Calculated properties

* OsTlBr6 in R-3m, using the OsTlCl6 cell parameters: HSE06 maximum atom-resolved spin moment 1.961 μB
* Pb2Sc2O5 in P4/mmm, using the Ba2Sc2O5 cell parameters: r2SCAN conduction-band effective mass 0.29 m_0
* ordered Cd0.25Hg0.5Zn0.25S in P3m1: r2SCAN (remark: without LO-TO splitting) highest-frequency Γ mode without LO–TO splitting 322 cm-1
* Sc3CuAu in P2/m: PET-OMat-S (machine-learned potential) E_form -0.34 eV/atom